r2SCAN gives BaH(BH4) (R3m) a theoretical density of 2.98 g/cm^3 and a cohesive energy of 3.33 eV atom⁻¹.
r2SCAN gives rhombohedral KIO3 (R3c, #161) a theoretical density of 4.00 g/cm^3, a signed distance to the hull of all other phases (positive above) of -93 meV per atom and a cohesive energy of 3.12 eV atom⁻¹. In the lab, KIO3 (P1) shows a density of 3.9 g/cm³ (293 to 298 K).
r2SCAN predicts that cubic InPdLi2 (F-43m, #216) has a theoretical density of 6.08 g/cm^3, a signed distance to the hull of all other phases (positive above) of -36 meV per atom, a cohesive energy of 2.93 eV atom⁻¹ and a N(EF) of 0.35 per eV per atom.
r²SCAN+rVV10 predicts that orthorhombic NbAlO4 (Pbcn, #60) has a theoretical density of 5.10 g/cm^3, a signed distance to the hull of all other phases (positive above) of -17 meV per atom and a cohesive energy of 6.78 eV atom⁻¹.
r²SCAN+rVV10 gives hexagonal CeK2F6 (P-62m, #189) a theoretical density of 4.13 g/cm^3, a signed distance to the hull of all other phases (positive above) of -60 meV per atom and a cohesive energy of 4.97 eV atom⁻¹.
r²SCAN+rVV10 gives tetragonal BaRbP (P4/nmm, #129) a theoretical density of 3.47 g/cm^3 and a cohesive energy of 3.02 eV atom⁻¹.
r2SCAN gives tetragonal NbSiAs (P4/nmm, #129) a theoretical density of 6.69 g/cm^3, a signed distance to the hull of all other phases (positive above) of -76 meV per atom, a cohesive energy of 5.29 eV atom⁻¹ and a N(EF) of 0.18 per eV per atom.
r2SCAN gives rhombohedral NbAgO3 (R3c, #161) a theoretical density of 6.73 g/cm^3, a signed distance to the hull of all other phases (positive above) of 15 meV per atom and a cohesive energy of 5.64 eV atom⁻¹. When NbAgO3 (perovskite type) is measured, the density is 6.782 g/cm³ (X-ray cell volume).
r²SCAN+rVV10 gives Tl2CaF4 (Pbca) a theoretical density of 6.60 g/cm^3, a signed distance to the hull of all other phases (positive above) of 64 meV per atom and a cohesive energy of 4.35 eV atom⁻¹.
r²SCAN+rVV10 gives beta-CuI (P-3m1, #164) a theoretical density of 6.04 g/cm^3, a signed distance to the hull of all other phases (positive above) of 14 meV per atom and a cohesive energy of 2.97 eV atom⁻¹. In experiments on CuI (F-43m), the density is 5.6 g/cm³ and the cohesive energy is 2.66 eV per atom (heats of formation).
r²SCAN+rVV10 predicts that orthorhombic SbBr3 (Cmcm, #63) has a theoretical density of 5.27 g/cm^3, a signed distance to the hull of all other phases (positive above) of 81 meV per atom and a cohesive energy of 2.39 eV atom⁻¹. Measurements on SbBr3 (phase not stated) find a density of 4.3 g/cm³ (298 K) and a cohesive energy of 2.25 eV per atom (heats of formation).
r2SCAN gives orthorhombic CdCaNa2As2 (Pmc21, #26) a theoretical density of 4.09 g/cm^3, a signed distance to the hull of all other phases (positive above) of -50 meV per atom and a cohesive energy of 2.67 eV atom⁻¹.